Calculated properties

With r²SCAN+rVV10, we obtain for amorphous Hf57Al26Ba17 oxynitride with 9% N (remark: a learned potential made the glass) a mass per unit volume of 7.066 g cm⁻³, a Young's modulus of 101 GPa, a mean cationic coordination number ⟨CN⟩ of 5.77, a mean bond length ⟨d⟩ of 2.202 angstrom and a formation energy E_f of -3.33 eV/atom.
With r²SCAN+rVV10, we obtain for amorphous Se-Ag-As-In (22 at.% Ag, 15 at.% As and 11 at.% In, balance Se) (remark: a learned potential made the glass) a mass per unit volume of 5.836 g cm⁻³, a Young's modulus of 29.6 GPa, a mean bond length ⟨d⟩ of 2.640 angstrom and a formation energy E_f of -0.201 eV/atom.
Calculations on amorphous Ge37Se34Te29 with r²SCAN+rVV10 (remark: a learned potential made the glass) yield a mass per unit volume of 4.786 g cm⁻³, a Young's modulus of 19.2 GPa, a mean coordination of 2.74, a mean bond length ⟨d⟩ of 2.516 angstrom and a formation energy E_f of -0.0729 eV/atom.
With r²SCAN+rVV10, we obtain for amorphous indium tin tungsten oxide (Sn/(In+Sn+W) = 0.4, W/(In+Sn+W) = 0.18) (remark: a learned potential made the glass) a mass per unit volume of 6.708 g cm⁻³, a Young's modulus of 102 GPa, a mean cationic coordination number ⟨CN⟩ of 5.67, a mean bond length ⟨d⟩ of 2.067 angstrom and a formation energy E_f of -1.88 eV/atom.
Calculations on amorphous hafnium aluminum silicon oxide (Al/(Hf+Al+Si) = 0.34, Si/(Hf+Al+Si) = 0.15) with r²SCAN+rVV10 (remark: a learned potential made the glass) yield a mass per unit volume of 6.601 g cm⁻³, a Young's modulus of 143 GPa, a mean cationic coordination number ⟨CN⟩ of 5.43, a mean bond length ⟨d⟩ of 1.971 angstrom and a formation energy E_f of -3.43 eV/atom.
With r²SCAN+rVV10, we obtain for amorphous Zn56Ga44 oxide (remark: a learned potential made the glass) a mass per unit volume of 5.363 g cm⁻³, a Young's modulus of 96.5 GPa, a mean cationic coordination number ⟨CN⟩ of 4.32, a mean bond length ⟨d⟩ of 1.937 angstrom and a formation energy E_f of -1.78 eV/atom.
With r²SCAN+rVV10, we obtain for amorphous S-Se-In (30 at.% Se and 17 at.% In, balance S) (remark: a learned potential made the glass) a mass per unit volume of 3.707 g cm⁻³, a Young's modulus of 22.2 GPa, a mean coordination of 2.76, a mean bond length ⟨d⟩ of 2.436 angstrom and a formation energy E_f of -0.165 eV/atom.
With r²SCAN+rVV10, we obtain for amorphous zirconium aluminum oxide (Al/(Zr+Al) = 0.44) (remark: a learned potential made the glass) a mass per unit volume of 4.667 g cm⁻³, a Young's modulus of 151 GPa, a mean cationic coordination number ⟨CN⟩ of 5.70, a mean bond length ⟨d⟩ of 2.014 angstrom and a formation energy E_f of -3.48 eV/atom.
Calculations on amorphous Te-Se-As-Sb (22 at.% Se, 10 at.% As and 10 at.% Sb, balance Te) with r²SCAN+rVV10 (remark: a learned potential made the glass) yield a mass per unit volume of 5.465 g cm⁻³, a Young's modulus of 18.7 GPa, a mean coordination of 2.37, a mean bond length ⟨d⟩ of 2.719 angstrom and a formation energy E_f of 0.0409 eV/atom.
With DFT (r2SCAN), we obtain for amorphous Co-B-C (19 at.% B and 7 at.% C, balance Co) (remark: a learned potential made the glass) a mass per unit volume of 8.210 g cm⁻³, a mean coordination of 11.6, a mean bond length ⟨d⟩ of 2.361 angstrom and a formation energy E_f of 0.0976 eV/atom.
Calculations on amorphous Te-S-Ge-Ga (31 at.% S, 18 at.% Ge and 16 at.% Ga, balance Te) with r²SCAN+rVV10 (remark: a learned potential made the glass) yield a mass per unit volume of 4.545 g cm⁻³, a Young's modulus of 27.3 GPa, a mean coordination of 2.83, a mean bond length ⟨d⟩ of 2.469 angstrom and a formation energy E_f of -0.258 eV/atom.
Calculations on amorphous Ge32As27Te27S14 with r²SCAN+rVV10 (remark: a learned potential made the glass) yield a mass per unit volume of 4.810 g cm⁻³, a Young's modulus of 28.4 GPa, a mean coordination of 2.90, a mean bond length ⟨d⟩ of 2.511 angstrom and a formation energy E_f of 0.00392 eV/atom.
With r²SCAN+rVV10, we obtain for amorphous tin gallium zinc aluminum oxide (Ga/(Sn+Ga+Zn+Al) = 0.22, Zn/(Sn+Ga+Zn+Al) = 0.22, Al/(Sn+Ga+Zn+Al) = 0.17) (remark: a learned potential made the glass) a mass per unit volume of 5.644 g cm⁻³, a Young's modulus of 124 GPa, a mean cationic coordination number ⟨CN⟩ of 5.12, a mean bond length ⟨d⟩ of 1.983 angstrom and a formation energy E_f of -2.02 eV/atom.
With r²SCAN+rVV10, we obtain for amorphous Se-Te-Ge (15 at.% Te and 7 at.% Ge, balance Se) (remark: a learned potential made the glass) a mass per unit volume of 4.513 g cm⁻³, a Young's modulus of 14.5 GPa, a mean coordination of 2.17, a mean bond length ⟨d⟩ of 2.440 angstrom and a formation energy E_f of 0.0327 eV/atom.
Calculations on amorphous Zn42In35Sn23 oxide with r²SCAN+rVV10 (remark: a learned potential made the glass) yield a mass per unit volume of 6.390 g cm⁻³, a Young's modulus of 107 GPa, a mean cationic coordination number ⟨CN⟩ of 5.14, a mean bond length ⟨d⟩ of 2.080 angstrom and a formation energy E_f of -1.69 eV/atom.
With r²SCAN+rVV10, we obtain for amorphous hafnium yttrium aluminum oxide (Y/(Hf+Y+Al) = 0.3, Al/(Hf+Y+Al) = 0.25) (remark: a learned potential made the glass) a mass per unit volume of 6.912 g cm⁻³, a Young's modulus of 132 GPa, a mean cationic coordination number ⟨CN⟩ of 6.04, a mean bond length ⟨d⟩ of 2.118 angstrom and a formation energy E_f of -3.66 eV/atom.
With r²SCAN+rVV10, we obtain for amorphous aluminum zirconium lanthanum oxide (Zr/(Al+Zr+La) = 0.21, La/(Al+Zr+La) = 0.17) (remark: a learned potential made the glass) a mass per unit volume of 4.319 g cm⁻³, a Young's modulus of 117 GPa, a mean cationic coordination number ⟨CN⟩ of 5.23, a mean bond length ⟨d⟩ of 2.037 angstrom and a formation energy E_f of -3.42 eV/atom.
Calculations on amorphous IGZO (Zn:In:Ga = 65:20:15) with r²SCAN+rVV10 (remark: a learned potential made the glass) yield a mass per unit volume of 5.871 g cm⁻³, a Young's modulus of 95.4 GPa, a mean cationic coordination number ⟨CN⟩ of 4.52, a mean bond length ⟨d⟩ of 2.014 angstrom and a formation energy E_f of -1.67 eV/atom.
With r²SCAN+rVV10, we obtain for amorphous lanthanum zirconium oxide (Zr/(La+Zr) = 0.31) (remark: a learned potential made the glass) a mass per unit volume of 5.933 g cm⁻³, a Young's modulus of 88.7 GPa, a mean cationic coordination number ⟨CN⟩ of 6.42, a mean bond length ⟨d⟩ of 2.365 angstrom and a formation energy E_f of -3.70 eV/atom.
With a learned potential, we obtain for amorphous SiAlYON (22.2 at.% Si, 10.7 at.% Al, 5.4 at.% Y, 48.1 at.% O and 13.6 at.% N) a density (d) of 3.062 g cm⁻³, a number density of 78.50 atoms/nm³ and a mean cationic coordination number of 4.427.
Calculations on amorphous Al71Ti13Zr10Si6 oxide with r²SCAN+rVV10 (remark: a learned potential made the glass) yield a mass per unit volume of 3.527 g cm⁻³, a Young's modulus of 146 GPa, a mean cationic coordination number ⟨CN⟩ of 4.90, a mean bond length ⟨d⟩ of 1.867 angstrom and a formation energy E_f of -3.26 eV/atom.
Calculations on amorphous gallium tin oxide (Sn/(Ga+Sn) = 0.29) with r²SCAN+rVV10 (remark: a learned potential made the glass) yield a mass per unit volume of 5.693 g cm⁻³, a Young's modulus of 123 GPa, a mean cationic coordination number ⟨CN⟩ of 4.98, a mean bond length ⟨d⟩ of 1.954 angstrom and a formation energy E_f of -1.91 eV/atom.
With r²SCAN+rVV10, we obtain for amorphous Y45Hf29Zr26 oxide (remark: a learned potential made the glass) a mass per unit volume of 6.579 g cm⁻³, a Young's modulus of 131 GPa, a mean cationic coordination number ⟨CN⟩ of 6.48, a mean bond length ⟨d⟩ of 2.202 angstrom and a formation energy E_f of -3.78 eV/atom.
Calculations on amorphous Zr74W26 oxide with r²SCAN+rVV10 (remark: a learned potential made the glass) yield a mass per unit volume of 5.796 g cm⁻³, a Young's modulus of 103 GPa, a mean cationic coordination number ⟨CN⟩ of 6.21, a mean bond length ⟨d⟩ of 2.070 angstrom and a formation energy E_f of -3.21 eV/atom.
Calculations on amorphous ITZO (Sn:In:Zn = 36:32:32) with r²SCAN+rVV10 (remark: a learned potential made the glass) yield a mass per unit volume of 6.479 g cm⁻³, a Young's modulus of 110 GPa, a mean cationic coordination number ⟨CN⟩ of 5.33, a mean bond length ⟨d⟩ of 2.081 angstrom and a formation energy E_f of -1.72 eV/atom.
With r²SCAN+rVV10, we obtain for amorphous hafnium aluminum tantalum oxide (Al/(Hf+Al+Ta) = 0.34, Ta/(Hf+Al+Ta) = 0.31) (remark: a learned potential made the glass) a mass per unit volume of 7.293 g cm⁻³, a Young's modulus of 138 GPa, a mean cationic coordination number ⟨CN⟩ of 5.65, a mean bond length ⟨d⟩ of 1.988 angstrom and a formation energy E_f of -3.32 eV/atom.
With r²SCAN+rVV10, we obtain for amorphous Zn55Sn24Ga21 oxide (remark: a learned potential made the glass) a mass per unit volume of 5.880 g cm⁻³, a Young's modulus of 111 GPa, a mean cationic coordination number ⟨CN⟩ of 4.76, a mean bond length ⟨d⟩ of 1.997 angstrom and a formation energy E_f of -1.73 eV/atom.
With r²SCAN+rVV10, we obtain for amorphous Ta74Ge17Ti9 oxide (remark: a learned potential made the glass) a mass per unit volume of 6.669 g cm⁻³, a Young's modulus of 87.9 GPa, a mean cationic coordination number ⟨CN⟩ of 5.28, a mean bond length ⟨d⟩ of 1.916 angstrom and a formation energy E_f of -2.85 eV/atom.
Calculations on amorphous SiBYON (29.5 at.% Si, 10 at.% B, 2.1 at.% Y, 21.7 at.% O and 36.9 at.% N) with r²SCAN+rVV10 (remark: a learned potential made the glass) yield a mass per unit volume of 2.708 g cm⁻³, a Young's modulus of 135 GPa, a mean cationic coordination number ⟨CN⟩ of 3.81, a mean bond length ⟨d⟩ of 1.702 angstrom and a formation energy E_f of -1.65 eV/atom.
Calculations on amorphous magnesium silicon aluminum tantalum oxide (Si/(Mg+Si+Al+Ta) = 0.3, Al/(Mg+Si+Al+Ta) = 0.1, Ta/(Mg+Si+Al+Ta) = 0.1) with a learned potential yield a density (d) of 3.502 g cm⁻³, a number density of 80.65 atoms/nm³ and a mean cationic coordination number of 4.646.
With DFT (r2SCAN), we obtain for amorphous Fe68P16W11Ta5 (remark: a learned potential made the glass) a mass per unit volume of 9.567 g cm⁻³, a mean coordination of 12.4, a mean bond length ⟨d⟩ of 2.615 angstrom and a formation energy E_f of -0.00878 eV/atom.
Calculations on amorphous YZrON (25.1 at.% Y, 12.9 at.% Zr, 58.9 at.% O and 3.1 at.% N) with r²SCAN+rVV10 (remark: a learned potential made the glass) yield a mass per unit volume of 5.276 g cm⁻³, a Young's modulus of 112 GPa, a mean cationic coordination number ⟨CN⟩ of 6.25, a mean bond length ⟨d⟩ of 2.241 angstrom and a formation energy E_f of -3.66 eV/atom.